{"formula": "a-TiO2 with a surface OH coverage of 4.1 per nm²", "case": "reaction O-H* + Ru(EtCp)2 → O-Ru(EtCp)* + EtCpH (Ru(EtCp)2 = bis(ethylcyclopentadienyl)ruthenium) at a full inhibitor layer of acetic acid (bound by AcOH + OH* → C2H3O2* + H2O; 4.1 per nm²), less one molecule per cell,, 1.46 nm² supercell, gas pressure 10 Pa", "xc": "transition-state theory on HSE06-D3(BJ)//r2SCAN+rVV10", "remark": "not checked against measurements; an unconfirmed saddle; one patch of a glass that a learned potential made; with estimated vibrations", "kB T² d ln k/dT for the reaction from the adsorbed state at 250 °C [eV]": 2.35, "log k (base 10, k in s⁻¹) for the surface reaction from the adsorbed state at 250 °C": -9.9, "log kb (base 10, backward reaction, s⁻¹) at 250 °C": 1.3, "log10 of the fraction of impinging molecules that react at 250 °C": -17.5}
{"formula": "gas-phase ion-pair formation e⁻ + Zr(OEt) → Zr⁺ + OEt⁻ + e⁻", "xc": "PBE0-D3(BJ)//ωB97X-D3(BJ)", "remark": "not checked against measurements; an atom's spin-orbit lowering may be too small", "thermodynamic threshold energy at 0 K [eV]": 9.56}
{"formula": "tantalum substituting for aluminum at the 180-degree domain wall on (11-20) in wurtzite AlN", "case": "one defect of charge +2 per 107 Å² of armchair inversion boundary", "xc": "HSE06 on r2SCAN+rVV10 geometries", "remark": "not checked against measurements; uncorrected for its images' field, which can attract the wall", "E_bind (defect–wall, positive when attractive) [eV]": 0.028, "absolute energy difference between the two domains [eV]": 0.000}
{"formula": "one Hf atom on a free-standing trigonal-prismatic (1H) MoS2 monolayer with two adjacent S top-bottom pairs missing", "xc": "rev-vdW-DF2 on r2SCAN+rVV10 geometries", "remark": "the same calculation in r2SCAN+rVV10 missed its lab check; a lower state that displaces an atom of the sheet isn't counted", "binding energy at the global-minimum site with respect to the free atom, positive if bound [eV]": 6.76, "energy at the most stable site relative to an adatom on the pristine sheet [eV]": -4.15}
{"formula": "InGaZnO4", "sg": "P2/m", "case": "Al on Zn's site next to interstitial O, Ga and Zn ordered in rows, charge -1, C1 symmetry, local vibrational mode: the highest of 5 found about its light atoms", "xc": "r²SCAN", "remark": "further local modes may be missing", "proportion of the vibrational mode's kinetic energy localised on the oxygen of the defect": 0.64, "normalized kinetic energy distribution (KED) weight in the mode for a neighboring O atom 1.78 Å away from the defect's Al": 0.14, "kinetic energy fraction of the mode localized on an O atom near the defect": 0.06, "proportion of the vibrational mode's kinetic energy localised on the aluminum of the defect": 0.06, "normalized kinetic energy distribution (KED) weight in the mode for a neighboring O atom 1.89 Å away from the defect's Al": 0.04, "fraction of the mode's kinetic energy on a Ga atom 1.79 Å from the defect's O atom": 0.03}
{"formula": "gas-phase ion-pair formation e⁻ + HNEtMe → NHEt⁺ (rearranged) + CH3⁻ + e⁻", "case": "parent molecule: ethylmethylamine", "xc": "B2GP-PLYP-D3(BJ)//ωB97X-D3(BJ)", "remark": "not checked against measurements", "thermodynamic threshold energy at 0 K [eV]": 8.69}
{"formula": "Si(110), with one H on each top Si atom", "case": "etch step (*Si)(*SiH)2SiCl + HCl(g) → (*Si)(*SiH)SiCl2 + *SiH2 (HCl breaking the Si-Si chain bond), 1.25 nm² cell", "xc": "transition-state theory on RPBE//r2SCAN+rVV10", "remark": "r2SCAN+rVV10 missed its lab check on barriers", "log10 of the reaction rate per free site in s⁻¹ from the gas phase at 1 Torr and 25 °C": -35.1, "log10 of the reaction rate per free site in s⁻¹ from the gas phase at 1 Torr and 250 °C": -18.7, "log10 of the reaction rate per free site in s⁻¹ from the gas phase at 1 Torr and 600 °C": -9.8}
{"formula": "amorphous In-Ga-O with In:Ga = 1:5", "case": "O atom (bonded to 1 In and 2 Ga; to 1 In and 3 Ga without the defect; 2.78 Å from the defect) at an O vacancy (charge 0; the missing O was bonded to 2 In and 2 Ga; nearest metals In at 2.0 Å, In at 2.0 Å, Ga at 2.1 Å, Ga at 2.5 Å and Ga at 3.1 Å)", "xc": "HSE06 on r2SCAN geometries", "remark": "such values missed their lab check; a learned potential made the glass", "¹⁷O quadrupolar coupling constant C_Q [MHz]": 4.12}
{"formula": "rutile TiO2 with 2 Al for Ti and 1 O vacancy in 12 formula units", "case": "one quasi-random cell, stress-free, space group P1, the ideal rutile cell's axes a ≤ b", "xc": "r2SCAN+rVV10", "remark": "not checked against measurements; undoped rutile TiO2 comes out much too soft; includes local shifts around the defects", "average polar displacement of Ti along a [Å]": 0.016, "average Ti polar off-centering along b [Å]": 0.016, "avg. Ti polar shift ∥ c [Å]": 0.029}
{"formula": "gas-phase reaction WO2(OEt)2 → WO2(OEt) + OEt", "xc": "ωB97M-V//PBE0-D3(BJ)", "remark": "not checked against measurements", "DH_298 (bond dissociation enthalpy) [kJ mol⁻¹]": 434.7, "ΔG_rxn at 298 K and 1 bar [kJ mol⁻¹]": 378, "ΔG_rxn at 500 K and 1 bar [kJ mol⁻¹]": 337, "ΔG_rxn at 700 K and 1 bar [kJ mol⁻¹]": 297}
{"formula": "amorphous indium gallium zinc oxide with an atomic ratio of In:Ga:Zn = 1:1:4", "case": "O atom (bonded to 1 Ga and 2 Zn; 3.33 Å from the defect) at interstitial H (charge -1; as H on metal; nearest metals In at 1.8 Å, Ga at 2.4 Å, Zn at 2.6 Å, Zn at 2.7 Å and Ga at 3.3 Å)", "xc": "LAK on r2SCAN geometries", "remark": "such values missed their lab check; a learned potential made the glass; usually not the lowest form at this charge", "¹⁷O quadrupolar coupling constant C_Q [MHz]": 4.98}
{"formula": "polar orthorhombic Pca2₁ Hf0.5Zr0.5O2 with an O vacancy at the 180° domain wall on (010)", "case": "cation layers stacked alternately along c, same tetragonal pattern and aligned polar layers across the wall, defect (q = 0) at nonpolar parent site (0.25, 0.25, 0.25), O site of coordination number 4, one defect for every 53 Å² of wall", "xc": "PBEsol on r2SCAN+rVV10 geometries", "remark": "not checked against measurements", "E_bind (defect–wall, positive when attractive) [eV]": -0.003, "absolute energy difference between the two domains [eV]": 0.030}
{"formula": "methylated amorphous SiO2 with 2.8 Si-CH3/nm² and 1.4 OH/nm² (model of SiOCH)", "case": "tricarbonyl(trimethylenemethane)ruthenium adsorbed on a full inhibitor layer of (dimethylamino)trimethylsilane (bound by SiMe3(NMe2) + H* → SiC3H9* + C2H7N; 0.7 per nm²), 1.45 nm² supercell, gas pressure 10 Pa", "xc": "transition-state theory on r2SCAN+rVV10", "remark": "not checked against measurements; one patch of a glass that a learned potential made; the slab may have a lower form; with estimated vibrations", "log10 of the fractional coverage of physisorbed or chemisorbed intact molecules in equilibrium with the gas at 250 °C, not counting reactions": -9.2}
{"formula": "uncovered (110) face of molybdenum", "case": "N atom (in C8H24N4Ta; bonded to 2 C and Ta) of the adsorbed product of the step Ta(NMe2)5 → Ta(NMe2)4* + NMe2*, adsorbate coverage of 0.89 per nm²", "xc": "r2SCAN ΔSCF on r2SCAN+rVV10 geometries", "remark": "not checked against measurements; the product may have lower forms; the hole is probably overscreened in this small cell; a charge-transfer final state, so the main line may lie higher", "N 1s binding energy plus the adsorbate-free surface's work function, minus the mean 1s binding energy of the inequivalent N atoms bonded to 2 C and Ta in gas-phase Ta(NMe2)5 [eV]": 0.40, "final-state (screening) part of the N 1s shift (relative to N bonded to 2 C and Ta in gaseous Ta(NMe2)5, the mean over its unlike such atoms, after adding the adsorbate-free surface's work function) [eV]": -1.66}
{"formula": "BP", "sg": "F-43m, #216", "case": "(111) coherent twin boundary, twin related by rotation about the plane normal, not by reflection", "xc": "LDA on r2SCAN geometries", "change in electron potential energy across the fault in the direction of the cation face [eV]": -0.049}
{"formula": "loss of one H atom from adsorbed CH3CH2CH2CH2 to the Ir(111) surface, leaving CH3CH2CHCH2* and H*", "xc": "harmonic transition-state theory on RPBE//rev-vdW-DF2", "log10(kf/s⁻¹) at 200 °C": 7.6, "log10(kf/s⁻¹) at 300 °C": 8.5, "log10(kf/s⁻¹) at 400 °C": 9.2, "log10 of the reverse rate coefficient in s⁻¹ per surface site at 300 °C, for unit coverages of the reacting species": 6.1}
{"formula": "gaseous VO(NH2)3⁻", "case": "doublet, anion of: triamidooxovanadium", "xc": "ωB97X-D3(BJ)", "vibrational zero-point energy [eV]": 2.087}
{"formula": "O vacancy binding two H atoms in a-Ga2O3", "case": "electron chemical potential at the CBM, 8 sampled sites that can bind excess electrons", "xc": "r²SCAN", "remark": "a learned potential made the glass; not checked against measurements", "fraction of sites with thermodynamically stable charge state 0 [%]": 50, "fraction of sites with thermodynamically stable charge state +2 [%]": 50}
{"formula": "wurtzite GaN", "sg": "P63mc", "case": "Ge on Ga's site next to interstitial N, charge 0, atom: Ge with 4 N at 1.76 to 1.90 Å, part of the defect", "xc": "r²SCAN", "ground-state partial charge on germanium from Bader analysis [e]": 2.03}
{"formula": "clean C54-TiSi2(001)", "case": "surface Ti atom (bonded to 7 Si, and to Cl of the adsorbate; level with the adsorbate-free surface's top heavy atom) beside adsorbed atomic Cl, adsorbate coverage of 0.64 per nm²", "xc": "r2SCAN ΔSCF on r2SCAN+rVV10 geometries", "remark": "its lab check passed, but had no case like this; the thin slab distorts; the surface is metastable, as it has a lower form; includes a rearrangement of the slab; its calibration, in a metal, may not carry over; a bond of the surface opens", "BE(Ti 2p3/2) relative to the Fermi edge with single-line experimental calibration [eV]": 453.96}
{"formula": "near-interface Ge vacancy in a pseudomorphic Si0.5Ge0.5/Si(001) heterostructure", "case": "7.8 Å into the Si0.5Ge0.5 from interface 1, at a site bonded to 2 Ge + 2 Si, Fermi level at the VBM of Si0.5Ge0.5, against Ge", "xc": "HISS", "remark": "one site in one model; a nearby site is lower; a lower state of another sort isn't counted; not checked against measurements", "E_f (q = 0) [eV]": 3.92, "E_f (q = -1) [eV]": 4.43}
{"formula": "Al3Sc", "sg": "Pm-3m", "case": "Mo migration by the vacancy mechanism, on Al's site, paired with a vacancy of Al, rich limits set by the pure elements or spontaneous vacancies, ignoring other compounds", "xc": "RPBE on r2SCAN geometries", "remark": "the same calculation in r2SCAN missed its lab check; diffusion in real samples may be far faster", "Ea for diffusion, equilibrium cv, Al-rich [eV]": 3.14, "Ea for diffusion, equilibrium cv, Sc-rich [eV]": 2.56}
{"formula": "O-vacancy defect near the interface of an amorphous Al2O3 film on amorphous InGaZnO4", "case": "site in the amorphous Al2O3 film, 0.6 Å off interface 1, CN = 3 (Al)", "xc": "TASK", "remark": "one site in one model; one charge is only metastable; not converged with the cell's size; a lower structure may be missing; the same calculation in HSE06 missed its lab check", "ε(+2/0) − E_VBM, a-InGaZnO4 [eV]": 3.71}
{"formula": "wurtzite AlN", "sg": "P63mc", "case": "interstitial Mo, with the pure elements as reservoirs", "xc": "HSE", "remark": "a lower state may be missing; a hybrid suits this metal reservoir poorly; not checked against measurements", "defect formation energy with EF halfway between the VBM and CBM [eV]": 8.65, "lowest-formation-energy charge state at midgap [e]": 1, "formation energy (charge +3, Fermi level at VBM) [eV]": 1.42, "formation energy (charge +2, Fermi level at VBM) [eV]": 3.15, "formation energy (charge +1, Fermi level at VBM) [eV]": 5.85, "formation energy (charge 0, Fermi level at VBM) [eV]": 9.50}